Simulation summary

orthorhombic Cu5As2 (space group Ibam), r2SCAN-relaxed structure, c < a < b; GGA-PBEsol; product ρλ of resistivity and mean free path (constant mean free path, along a) 12.1 ×10⁻¹⁶ Ω m²; product ρλ of resistivity and mean free path (constant mean free path, along b) 13.5 ×10⁻¹⁶ Ω m²; product ρλ of resistivity and mean free path (constant mean free path, along c) 14.5 ×10⁻¹⁶ Ω m²; product ρλ of resistivity and mean free path (constant mean free path, from the conductivity's mean over directions) 13.3 ×10⁻¹⁶ Ω m²
HF-induced Si–Si bond scission in the silicon model cluster SiH2(OH)–Si(SiH3)3 in the aqueous phase, plus 3 explicit H2O, etchant conc. 1 M, proceeding associatively; r2SCAN-D4/SMD//B3LYP-D4 (remark: this method missed its lab check; in ωB97M-V/SMD it lies below a neighboring minimum, so is no barrier from that side; the vibrations don't confirm a saddle); Gibbs energy of the second transition state relative to the separated reactants (Si-Si breaks, 25 °C) 50.5 kJ/mol
diamond cubic silicon, boron interstitial defect, dopant-favourable growth limit, μ_B − μ_B(elemental) = -0.06 eV; r2SCAN with HSE06 band edges (remark: a lower state may be missing; not checked against measurements); formation energy with Fermi level at valence band top (charge 0) 3.92 eV; formation energy with Fermi level at valence band top (charge -1) 4.87 eV
one Cl atom replacing one O atom in amorphous In-Zn oxide (In:Zn atomic ratio 5:1), O site, d(In–O) = 2.09, 2.10, 2.16 Å in the defect-free cell, EF = E_CBM, chemical potentials from ½Cl2 and ½O2; HISS (remark: a learned potential made the glass; not checked against measurements; one site in one model; may include the glass's own relaxation; includes a lasting rearrangement of the glass); formation energy (charge +1) 1.67 eV